Calculated properties

Task: estimate the r2SCAN with half a core hole result for an O atom (neighbours Zn at 1.97 Å (which has 5 O), Zn at 2.02 Å (4 O), In at 2.15 Å (5 O), In at 2.23 Å (6 O)) in amorphous InGaZnO4 of low density (4.75 g/cm³) (defect-free, quenched sample 2, 1 eV broadening, energy scale calibrated to ZnO's measured peak) (remark: not checked against measurements; a learned potential made the glass).
Answer: σ_peak (O K-edge absorption, 1st of 3 peaks) 0.97 Mb, O K-edge XAS intensity at the top of peak 2 of 3 (as a cross section) 0.93 Mb and oxygen K-edge X-ray absorption cross section at peak 3 of 3 0.82 Mb